Task: estimate the r²SCAN result for Ar at the Σ3 (111)[1-10] symmetric tilt grain boundary in fcc Cu (substituting for Cu on the boundary plane, one solute atom per 0.66 nm²) (remark: this method missed its lab check).
Answer: E_seg vs. substitutional solute in bulk Cu (E_seg < 0: segregation favored) 0.06 eV